We ran r2SCAN+rVV10 on the (111) surface of HfCuSiAs (P4/nmm) and found that its surface energy σ is 1.8 J m-2.